Ir1 Ru1 (C2/m, #12), (100) slab, 13.2 Å thick film by r2SCAN (remark: doubtful: it includes the strain energy of another functional's geometry) → surface energy 2.57 J/m2
Mg1 O2 Pb1 (P4mm, #99), 2D slab, 2 monolayers by HSE06@PBE (remark: doubtful) → electron affinity 1.84 eV
Co2IrAl3 (P-3m1) by PBE → energy of mixing from CoAl and IrAl in the Pm-3m structure 9.328 meV/atom
Mo1 Na1 O1 S1 (R3m, #160) by r2SCAN+rVV10 → density of states within about 0.2 eV of the Fermi level 0.374 states/eV per atom, mean Fermi velocity 4.720 10⁵ m/s
Al2 Co1 Rh1 (P4/mmm, #123), (110) slab, 8.3 Å thick film by PBE → surface energy 1.97 J/m2
HfPtSSe3 (Pm), sheet, 1 layer by LDA (remark: doubtful) → electron affinity 5.12 eV
Cd2 Ga1 In3 S8 (C2, #5) by r2SCAN → mean distance from In to its 4 nearest neighbours 2.493 Å, mean distance from Ga to its 4 nearest neighbours 2.314 Å
half-Heusler ZrCoBi, neutral bismuth vacancy, supercell size: 24 atoms, reference: pure elements by AM05 (remark: doubtful: it includes the strain energy of another functional's geometry) → formation energy 5.16 eV
Al1 Ga1 In2 O6 (P-6m2, #187), cadmium replacing gallium, 1 in every 4 substituted by r2SCAN → net spin moment of the cell 1 μB, largest spin moment on one atom 0.193 μB
Mo1 W1 (Cmmm, #65), (010) slab, 18.0 Å thick film by PBE → work function 4.61 eV
Hf1 S3 Se1 Sn1 (P3m1, #156) by PBE0@PBE → computed widest gap near the Fermi level 1.980 eV, computed gap between filled and empty levels 1.980 eV
Al1 As1 Ga1 Sb1 (P3m1, #156), (11-20) slab, 8.5 Å thick film by PBE → electron affinity 3.92 eV
C5 Ta2 Ti1 W2 (I4/mmm, #139), (110) slab, 6.6 Å thick film by PBEsol → work function 3.93 eV
Al1 Cr1 N5 Ti3 (Cm, #8) by r2SCAN → net magnetic moment 0.13 μB/atom
Hf1 Si4 V1 (Amm2, #38), (010) slab, 7.1 Å thick film by SevenNet-l3i5 (machine-learned potential) → surface energy 1.98 J/m2
Co2 Fe3 (Fmmm, #69), (010) slab, 6.0 Å thick film by PBEsol → work function 5.02 eV